Computed values

We ran G0W0@ωB97X-D3(BJ)//ωB97X-D3(BJ) on gaseous TaCl3(OiPr) (name: trichloro(isopropoxo)tantalum) (remark: not checked against measurements) and found that its electron binding energy of occupied level 13, numbered downward from the highest with degenerate levels taken together is 14.5 eV, its electron binding energy of occupied level 14, numbered downward from the highest with degenerate levels taken together is 14.5 eV, its electron binding energy of occupied level 15, numbered downward from the highest with degenerate levels taken together is 15.7 eV, its electron binding energy of occupied level 16, numbered downward from the highest with degenerate levels taken together is 16.4 eV, its electron binding energy of occupied level 17, numbered downward from the highest with degenerate levels taken together is 17.2 eV and its electron binding energy of occupied level 18, numbered downward from the highest with degenerate levels taken together is 20.2 eV. We ran RPBE//r2SCAN+rVV10 on the etch step (*O)2SiF2 + HCl(g) + NH3(g) → (*O)SiClF2 + *OH + NH3(g) (HCl breaking the Si-O back bond, with NH3 as the proton's relay) on α-quartz SiO₂(0001) slab at a geminal hydroxyl coverage of 9.7 OH/nm² (periodic slab with a lateral area of 1.44 nm²) (remark: not checked against measurements) and found that its overall reaction energy (isolated reactants to isolated products) is 1.16 eV, its overall reaction energy at the best site identified (reactants and products both separated) is 0.72 eV and its ΔE_rxn from isolated reactants to adsorbed products (before desorption) is 1.13 eV. We ran r2SCAN on 4H-SiC (P63mc) with Bi on 1.56% of the C sites (7.6×10²⁰ cm⁻³) (periodic array of neutral dopants, site beside 4 Si (hexagonal), at the undoped r2SCAN lattice, site symmetry 3m, no spin-orbit coupling) (remark: not checked against measurements; another form is close in energy, and other methods may prefer it; the valence band edge is ill-defined) and found that its calculated in-gap impurity band centroid above the valence band edge is 0.29 eV, its calculated lower edge of the impurity band (IB) in the bandgap relative to EV is 0.01 eV, its calculated high-energy edge of the impurity band in the forbidden gap, measured from the top of the valence band is 0.53 eV, its in-gap impurity band (IB) occupancy is 100 %, its weight of the in-gap impurity states on the Bi site is 26 % and its total projected weight of the in-gap impurity states on Bi's neighbors is 13 %. When interstitial Br in Ni [Fm-3m] (ferromagnetic, under 1 bar of Br2, if no compound forms) is calculated with RPBE (remark: not checked against measurements; the small cell strains the interstitial, raising its energy), the log10 of the bromine solubility (atoms per host atom) at 100 °C is -88.9, the log10 of the bromine solubility (atoms per host atom) at 400 °C is -51.1 and the log10 of the bromine solubility (atoms per host atom) at 800 °C is -33.5. When a C atom (bonded to 2 H, N and C) of intact adsorbed HNEtMe on clean Ru(0001) (surface coverage 0.99 nm⁻²) is calculated with r2SCAN+rVV10, the length of the C–H bond is 1.10 angstrom, the length of the C–N bond is 1.49 angstrom, the interatomic distance between bonded C atoms is 1.51 angstrom and the height z (z = 0 at the top heavy atom of the adsorbate-free surface) is 3.0 angstrom. When interstitial Zn in amorphous Ta₄₀W₃₅Si₂₅ (starting positions at the largest voids, after relaxation, mean over sites) is calculated with r2SCAN (remark: a learned potential made the glass), the QB(Zn), relaxed site is -0.47 e, the volume enclosed by the zero-flux surfaces around Zn at its equilibrium site is 13.6 Å^3, the magnetic moment on Zn at its relaxed site is 0 Bohr magnetons and the relaxed NN distance around Zn is 2.34 angstrom. We ran r2SCAN+rVV10 with HSE06 band edges on an interstitial P atom in cubic Mg₃CdTe₄ [P4̄3m] (atomically ordered alloy, growth limit most favourable to defect formation, phosphorus chemical potential of -0.01 eV measured from the element) (remark: a lower state may be missing; the defect may not keep this charge in a larger cell; an unsure finite-size correction; not checked against measurements) and found that its defect formation energy ΔHD,q (q = +4, EF = EV) is 1.54 eV. We ran r2SCAN on Na migration by the interstitial mechanism in NbSi2 [P6222] and found that its Bader charge on Na at the saddle point is 0.72 e, its magnetic moment of Na at the transition state is 0 Bohr magnetons, its V_rel (saddle point) is 24.9 Å^3, its shortest Na–Si separation in the transition-state geometry is 2.62 angstrom and its shortest Na–Nb separation in the transition-state geometry is 2.73 angstrom. We ran ωB97X-D3(BJ) on the reactant complex of the gas-phase protolysis Al(CH3)3 + CH3C(O)OH → Al(CH3C(O)O)(CH3)2 + CH4 (singlet) and found that its S − ΣS(free reactants) at 298 K, 1 bar is -166.4 J/(mol K) and its net Hirshfeld charge on the first reactant moiety is -0.24 e. When MoCl₅/β-Si₃N₄(0001) (clean surface) (non-dissociative adsorption, θ = 0.67 nm⁻²) is calculated with r2SCAN+rVV10 (remark: partly dissociated, with a bond stretched by over 18%; the gap nearly closes, so it's sensitive to the cell and method; the surface is metastable, as it has a lower form; at best metastable, as a reacted form is lower in r2SCAN+rVV10), the net Bader charge of the adsorbate is -0.62 e, the adsorption-induced change in vacuum level, ΔE_vac is -0.11 eV and the absolute Hirshfeld spin moment of the adsorbate is 2.05 Bohr magnetons. We ran r2SCAN ΔSCF on r2SCAN+rVV10 geometries on an O atom (in C5H7O2; bonded to C, and to Zn of the surface; accepting an H bond from O) of reacted acetylacetone (enol) (split into C5H7O2 (on Zn) and H (on O)) on wurtzite ZnO(101̄0) bearing 11.9 F per nm² after fluorination (surface coverage 0.75 nm⁻²) (remark: not checked against measurements; the surface is metastable, as it has a lower form; other products may be lower) and found that its O 1s core-electron binding energy (CEBE) shift referenced to O attached to C in an isolated Hacac molecule is 0.77 eV, its initial-state part of the O 1s shift (relative to O bonded to C in gaseous Hacac) is 2.03 eV and its screening (final-state) part of the O 1s binding-energy shift vs. O bonded to C in gas-phase acetylacetone is -1.26 eV. We ran r2SCAN with semicore states on an O atom (bonded to 3 Ga at 1.84 to 2.22 Å) in amorphous Ga-Zn oxide (Ga:Zn = 2:1) (defect-free, quenched sample 3) (remark: such values missed their lab check; a learned potential made the glass) and found that its ¹⁷O quadrupolar coupling constant C_Q is 5.75 MHz. When N at the O position neighboring Ca at the Al position in sapphire (Al₂O₃) (charge +1, spin 1/2, about C1 symmetry, nucleus: O with 4 Al at 1.82 to 2.02 Å, 2.71 Å from the atom with the most spin) is calculated with r2SCAN on HSE06 geometries (remark: this charge is never the stable one; in a test radical the isotropic part was over 25% off the all-electron value), the isotropic hyperfine parameter a for ¹⁷O is -6.36 MHz and the anisotropic ¹⁷O hyperfine coupling constant b (A∥ = a + 2b) is -4.31 MHz. When N at the O position in rutile SnO₂ (N↑ − N↓ equivalent to 2 μB at q = +1 and 1 μB at q = 0) is calculated with DD-r2SCAN (remark: one charge is never the lowest (negative U); such barriers missed their lab check, and real ones can be far lower), the classical barrier for electron capture at charge state +1 (configuration-coordinate diagram) is 0.36 eV, the Eb (Marcus), electron capture, q = +1 is 0.66 eV, the hole capture barrier Eb (classical, CCD, initial charge state q = 0) is 0.01 eV and the Marcus barrier for hole capture in charge state 0 is 0.02 eV. We ran RPBE on cubic Ni₃Si [Pm3̄m] (Cu3Au-type (L1_2), tensile loading in the [110] direction, zero transverse and shear stresses) (remark: the same calculation in r2SCAN missed its lab check; in r2SCAN an instability sets in before the peak) and found that its theoretical tensile strength, taken at the first true-stress peak is 12.8 GPa. We ran PBEsol on 5-atom Sb cluster on clean Si(100), p(2×2) asymmetric-dimer reconstruction (most stable structure located, not reacted with the substrate) (remark: the same calculation in r2SCAN+rVV10 missed its lab check; the intact adatom is only metastable) and found that its cluster binding energy per atom vs. separated adatoms on the surface (positive = bound) is 0.28 eV and its adatom detachment energy (one atom, final state an isolated adatom) is -0.51 eV. We ran harmonic transition-state theory on optB88-vdW//rev-vdW-DF2 on the dissociation of adsorbed Ir(CH₂CHCH₂)₃ into adsorbed Ir(CH₂CHCH₂)₂(CH₂CHCH) and H on NH-precovered Ir(211) (7.7 NH per nm²) (simulation cell of 1.82 nm² in the surface plane) (remark: the same calculation in rev-vdW-DF2 missed its lab check on clean surfaces' barriers; the layer rearranges into a higher form than its reference, and a lower one may exist; may be too fast, as any rise to the separated fragments isn't counted) and found that its log10(kf/s⁻¹) at 200 °C is 10.2, its log10(kf/s⁻¹) at 300 °C is 10.6, its log10(kf/s⁻¹) at 400 °C is 10.9 and its log10 γ (reaction probability per gas-phase collision with the surface, no blocking by the layer, 300 °C) is 0.0. When Sn on Zn's site near the interface of amorphous Al2O3 on ZnO(11-20) (within ZnO, 2.3 Å from interface no. 1) is calculated with TASK (remark: one site in one model; shallow levels aren't counted), the lowest-energy charge state with the Fermi level at the ZnO valence band edge is 2 e and the lowest-energy charge state with the Fermi level at the ZnO CBM is 0.00 e. When AlN(101̄0) with one NH₂ on each top Al and one H on each top N, with adsorbed WF₆ (non-dissociative adsorption, θ = 1.08 nm⁻²) is calculated with r2SCAN+rVV10 (remark: at best metastable, as a reacted form is lower in r2SCAN+rVV10; a bond of the surface opens), the net Bader charge of the adsorbate is -0.64 e and the adsorption-induced change in vacuum level, ΔE_vac is 2.00 eV. We ran PBEsol ΔSCF on r2SCAN+rVV10 geometries on an O atom (bonded to C, and to 2 Ga of the surface) of intact adsorbed HCOOH on clean β-Ga₂O₃(010) surface (surface coverage 0.73 nm⁻²) (remark: its lab check passed, but had no case like this; the surface is metastable, as it has a lower form; at best metastable, as a reacted form is lower; a bond of the surface opens) and found that its EB(O 1s) (adsorbate-free surface E_vac = 0, calibrated to one experimental line) is 537.52 eV and its O 1s core-level shift with respect to the substrate line is 1.10 eV. When one impact of a neutral 25 eV He atom on clean W(100) (perpendicular impact on a slab at 0 K, lateral offsets of 1.81 and 1.89 Å from two uppermost W atoms, depth positive below the highest host atom and negative above) is calculated with r2SCAN molecular dynamics (remark: one trajectory, not a mean), the depth of the impinging particle after 12.2 fs of simulation time is 0.87 angstrom, the depth of the impinging particle after 14.5 fs of simulation time is 1.48 angstrom, the depth of the impinging particle after 24.6 fs of simulation time is 3.88 angstrom, the depth of the impinging particle after 38.6 fs of simulation time is 3.09 angstrom, the depth of the impinging particle after 75.2 fs of simulation time is 3.90 angstrom and the depth of the impinging particle after 122.8 fs of simulation time is 1.69 angstrom. When the recoil ejection of H2O from the surface of amorphous InGaZnO₄ slab, bare before 7.7 HF per nm² were added (COM kick to H₂O along the outward normal, E_recoil = 1.765 eV, 1 O-Zn bond to slab, group's O at depth 0.65 Å from topmost atom, A_cell = 1.16 nm², T = 0 K, one run) is calculated with r2SCAN molecular dynamics (remark: may be off, as the trajectory didn't conserve energy well; a learned potential made the glass), the net restoring force F acting on the recoiling H₂O at 13.3 fs is 1.05 eV/Å, the net restoring force F acting on the recoiling H₂O at 26.8 fs is 0.64 eV/Å, the net restoring force F acting on the recoiling H₂O at 44.8 fs is 0.34 eV/Å, the net restoring force F acting on the recoiling H₂O at 64.3 fs is 0.21 eV/Å, the net restoring force F acting on the recoiling H₂O at 85.3 fs is 0.13 eV/Å and the net restoring force F acting on the recoiling H₂O at 109.3 fs is 0.10 eV/Å. When an O atom (of a hydroxyl; neighbours Zn at 1.99 Å (which has 4 O), Ga at 2.05 Å (6 O), Zn at 2.08 Å (5 O); H at 0.969 Å; 0.97 Å from the defect) at interstitial H (charge +1; as a hydroxyl; nearest metals Zn at 2.3 Å, Ga at 2.5 Å, Zn at 2.5 Å, In at 2.7 Å and Ga at 2.9 Å) in amorphous In-Ga-Zn oxide (In:Ga:Zn = 2:1:2) (1 eV broadening, energy scale calibrated to ZnO's measured peak) is calculated with r2SCAN with half a core hole (remark: not checked against measurements; a learned potential made the glass), the O K-edge XAS peak cross-section (1st of 2 peaks) is 1.26 Mb and the σ_peak (O K-edge, 2nd of 2 peaks) is 1.03 Mb. When an O atom (bonded to 3 In and 1 Zn; 2.73 Å from the defect) at an O vacancy holding one H (charge -1; as H on metal; the missing O was bonded to 3 In; nearest metals In at 1.9 Å, In at 2.0 Å, In at 2.7 Å, Zn at 3.0 Å and Zn at 3.1 Å) in a-In-Zn-O (cation ratio In:Zn = 2:1) is calculated with LAK on r2SCAN geometries (remark: such values missed their lab check; a learned potential made the glass; it may ionize in a larger cell; metals trap two of the electrons, and in HSE06 such forms are almost never as stable as charge +1), the ¹⁷O quadrupolar coupling constant C_Q is 3.99 MHz. When the surface reaction Al(CH₃)I* → AlI* + CH₃* on θ-phase CuAl₂(101) (Al/Cu termination) is calculated with rev-vdW-DF2 (remark: this method missed its lab check), the activation energy (Ea) relative to the adsorbed reactant state is 0.72 eV. When polar orthorhombic (Pca21) ZrO2 with Se on 1.56% of the anion sites (stress-free, Zr32O63Se cell, uniform polarization reversal with the polar and spacer layers swapping roles) is calculated with HSE06 on r2SCAN+rVV10 geometries (remark: not checked against measurements), the switching barrier Eb is 45.5 meV per formula unit. We ran PW6B95-D3(BJ)//ωB97X-D3(BJ) on the protolysis MoO₂I₂ + HN(CH₃)₂ → MoO₂(N(CH₃)₂)I + HI (gas phase) (remark: the same calculation in ωB97M-V missed its lab check on activation energies) and found that its activation enthalpy ΔH‡ at 298 K for the singlet pathway from isolated reactants is 36.0 kJ/mol. When Y at the Hf position neighboring Sr at the Hf position in HfZrO₄ [Pc] (polar orthorhombic phase, alternating Hf/Zr (001) layers, charge state -1) is calculated with r2SCAN, the mean Bader charge per atom for 2 O atoms lying 3.0 Å from the defect center is -1.33 e, the atoms-in-molecules (AIM) charge of one zirconium atom 3.1 Å from the defect's center is 2.64 e, the atoms-in-molecules (AIM) charge of one oxygen atom 3.4 Å from the defect's center is -1.36 e, the atoms-in-molecules (AIM) charge of one oxygen atom 3.5 Å from the defect's center is -1.32 e, the atoms-in-molecules (AIM) charge of one oxygen atom 3.8 Å from the defect's center is -1.34 e and the atoms-in-molecules (AIM) charge of one oxygen atom 3.9 Å from the defect's center is -1.36 e. We ran ωB97M-V//ωB97X-D3(BJ) on the protolysis of Al(CH₃CH(CH₃)O)(CH₃)₂ by CH₃SH in the gas phase, giving Al(CH₃CH(CH₃)O)(CH₃S)(CH₃) and CH₄ and found that its ΔH of reaction at 298 K is -103.5 kJ/mol, its ΔG of reaction at 100 °C and 1 bar is -86.3 kJ/mol, its ΔG of reaction at 200 °C and 1 bar is -81.3 kJ/mol, its ΔG of reaction at 300 °C and 1 bar is -76.2 kJ/mol and its ΔG of reaction at 400 °C and 1 bar is -70.9 kJ/mol. We ran r2SCAN with HSE06 band edges on Nb at the Pb position in orthorhombic PbZrO₃ [Pbam] (Wyckoff letter h, multiplicity 4, 8-fold coordinated by O, mean bond length 2.73 Å) (remark: a further charge may be stable) and found that its highest thermodynamically stable charge state is 3 e and its lowest stable charge state q is -5 e. When orthorhombic Lu₂Ni₂Al [Immm] (single-crystalline, specularity parameter p = 0, average over crystal orientations) is calculated with r2SCAN + spin-orbit coupling + a Boltzmann size-effect model (remark: not checked against measurements; its bulk resistivity comes from a calculation that missed its lab check), the resistivity at 295 K for a film thickness of 5 nm is 45.4 μΩ-cm, the resistivity at 295 K for a film thickness of 10 nm is 36.0 μΩ-cm, the resistivity at 295 K for a film thickness of 20 nm is 31.1 μΩ-cm and the resistivity at 295 K for a film thickness of 50 nm is 28.3 μΩ-cm. When a single Ga_ad on clean NiSi(010) (standard Pnma setting, b shorter than a and c) is calculated with transition-state theory on RPBE with r2SCAN+rVV10's prefactor (remark: the same calculation in r2SCAN+rVV10 missed its lab check on barriers; probably depends on the cell's size; the thin slab distorts; the surface is metastable, as it has a lower form), the surface-diffusion hop rate per path, lowest-barrier direction, 25 °C is 10000 s⁻¹, the surface-diffusion hop rate per path, lowest-barrier direction, 100 °C is 510000 s⁻¹, the surface-diffusion hop rate per path, lowest-barrier direction, 250 °C is 4.3e+07 s⁻¹ and the surface-diffusion hop rate per path, lowest-barrier direction, 400 °C is 5.1e+08 s⁻¹.